First-principles data

We ran PBEsol on TaNbVCN2 in Pm, monoclinic and found that its density of states within about 0.4 eV of the Fermi level is 0.293 states/eV per atom and its energy of mixing from TaNbVN3 and TaNbVC3 in the P-6 structure is -23.95 meV/atom.
We ran PBEsol on TiNbN2 in I41/amd, tetragonal and found that its energy of formation is -1.6 eV/atom.
When the (10-10) surface of CsZrBr3 in P63/mmc (6.9 Å film) is calculated with PET-MAD-S 1.6 (machine-learned potential), the surface energy is 0.1 J/m2.
We ran PBE on the (11-20) face of Ba2PCl in R-3m, rhombohedral (9.2 Å thick) and found that its electron affinity is 0.9 eV.
When a film, in (100) orientation, of WP (with a thickness of about 9 Å) is calculated with r²SCAN, the work function is 5.0 eV.
We ran LDA on Bi replacing Mo in a sheet of MoTe2 (Bi doping level: 25%) (remark: doubtful) and found that its work function is 4.8 eV.
We ran PBE on a sheet of Si2Ge4As3P3 and found that its energy of mixing from Ge2AsP and Si2AsP as such sheets is 1.230 meV/atom.
We ran MACE-MPA-0+D3(BJ) (machine-learned potential) on YScAl2N4 in R-3m, rhombohedral and found that its energy of formation is -1.6 eV/atom.